First-principles data

Hf4MnFe3 (P4/mmm, no. 123) by r2SCAN => volume 15.3 Å³/atom
Nb15Mo (Cmmm) by r2SCAN => volume 17.8 Å³/atom
Cd6S2Se3Te (Cm), +1.6% biaxial strain in the (001) plane by PBE0-1/3 => calculated lowest direct band-gap energy E_dir 2.474 eV
Ta6NiAl (Pm-3, no. 200) by PBEsol => K0 202 GPa
Nb3S4Se2 (P3m1, no. 156) by r²SCAN+D3(BJ) => volume 20.8 Å³/atom
Ta5Rh (Cmmm, no. 65), +3% uniaxial strain along [100] by r2SCAN => longest Ta–X distance (X = first-shell neighbor) 3.375 Å, mean ε_trans -1.090 %
Zr3Fe2Cu (Cmmm), +1% biaxial strain in the (001) plane by PBEsol => volume 16.0 Å³/atom
CaCuFeGe2 (I-4m2, no. 119), -2.4% biaxial strain in the (001) plane by SevenNet-l3i5 (machine-learned potential) (remark: not the ground state) => energy relative to the unstrained structure 6.659 meV atom⁻¹, avg. in-plane stress (+ = tension) -2.646 GPa